Q: What does HSE06 give for a Si dangling bond (backed by three C) with B in place of the Si near the interface of Al2O3 on 4H-SiC(0001) (0.9 Å into the 4H-SiC from interface 1, the Si face, (0001), of 4H-SiC against Al2O3) (remark: one site in one model; shallow levels aren't counted)?
A: The equilibrium defect charge for any Fermi-level position in the band gap of 4H-SiC is 0.00 e.

Task: estimate the r²SCAN result for N on C's site near the interface of SiO2 on the polar faces of 4H-SiC (6.4 Å into the 4H-SiC from interface 1, the Si face, (0001), of 4H-SiC against SiO2, at a site bonded to 4 Si) (remark: one site in one model; shallow levels aren't counted).
Answer: equilibrium defect charge for any Fermi-level position in the band gap of 4H-SiC 1 e